Computed values

Fd-3m C(111) on Fm-3m GeTe(100) / r2SCAN+rVV10 with HSE06 band edges / barrier height for holes going from the film to the substrate: -1.00 eV / barrier height for electrons going from the substrate to the film: 4.03 eV
Au–a-Al₂O₃ interface / r2SCAN with HSE06 band edges (remark: a learned potential made the glass; doubtful) / barrier height ΦBp: 3.169 eV
InSiSe₃ (2L) / r2SCAN+rVV10 / kn: 46.3 GPa/nm / interlayer shear force constant per unit area: 11.4 GPa/nm / van der Waals gap (nucleus to nucleus): 3.262 Å
a-Si₀.₉Hf₀.₁O₂ on Ge / dielectric-dependent PBE0 (remark: a learned potential made the glass; this method failed its lab check) / computed dielectric film band gap (Eg): 9.132 eV
monoclinic ZnSiO₃(110) with a tetragonal Hf₃Si₂(100) overlayer / r2SCAN+rVV10 / d_min (film–substrate): 1.99 Å / interfacial dipole: -1.57 eV
α-Mg₃Sb₂(101̄1) with a tetragonal Ga₂Te₅(100) overlayer / r2SCAN+rVV10 / interfacial work of separation: 0.36 J/m² / d_min (film–substrate): 2.77 Å / interfacial dipole: 1.64 eV
ScNi on Ge(001) / r2SCAN / γ_int: -0.68 J/m²
rhombohedral TlBiTe₂(101̄4) with a tetragonal AlInP₂(112) [zincblende (110)] overlayer / r2SCAN+rVV10 / interfacial work of separation: 0.47 J/m² / d_min (film–substrate): 2.51 Å / interfacial dipole: 0.47 eV
V(110) on Al2O3(01−12) (corundum structure) / r2SCAN+rVV10 with HSE06 band edges / barrier height ΦBn: 3.52 eV
substitutional W on the Ni site at the NiGe(101)/Ge(111) interface, incorporated dose: 1.79x10^14 at/cm2 / HSE06 (remark: an idealized interface; the same calculation in r2SCAN failed its lab check) / relative energy (Ni site in the 2nd atomic layer of NiGe vs. main interface site): 0.00 eV / energy at the Ni site in bulk NiGe relative to the main interface site: 0.56 eV
tetragonal Ca₄Sb₂O(001) with a C15 HfMo₂(100) overlayer / r2SCAN+rVV10 / d_min (film–substrate): 2.85 Å / interfacial dipole: 0.64 eV
single-layer h-BN contacted by NbSe₂ / r2SCAN+rVV10 / work of separation without relaxation: 0.270 J/m² / out-of-plane spacing between the 2D layer and the electrode: 3.442 Å / contact work function: 5.778 eV / ΔE_vac on adding the sheet: -0.197 eV
RuO₂ in contact with SiGe(100) / r2SCAN / γ_int: -3.57 J/m²
cubic ZnSe(100)/cubic CuBr(100), lattice match 2 / r2SCAN+rVV10 with dielectric-dependent hybrid r2SCAN band edges (remark: not checked against measurements) / barrier height for holes going from the film to the substrate: -0.71 eV / barrier height for electrons going from the substrate to the film: -0.64 eV
Pnma Sr2Ge(100) on P21/c La2SiO5(10-1) / r2SCAN+rVV10 with HSE06 band edges / barrier height for holes going from the film to the substrate: 4.28 eV / barrier height for electrons going from the substrate to the film: -1.18 eV
tetragonal AgInSe₂(101) with an antifluorite Mg₂Si(110) overlayer / r2SCAN+rVV10 / interfacial work of separation: 1.02 J/m² / d_min (film–substrate): 2.40 Å / interfacial dipole: -0.70 eV